Calculated properties

Calculations on MgYIr2Ga2 (space group P-3m1) (+2% biaxial strain in the (0001) plane, other dimensions held) with SCAN+rVV10 yield a N(E) within ~0.2 eV of E<sub>F</sub> of 0.331 states/eV per atom, a strain energy E<sub>s</sub> of 13.35 meV/atom and an average of the two in-plane principal stresses (tension taken as positive) of 6.769 GPa.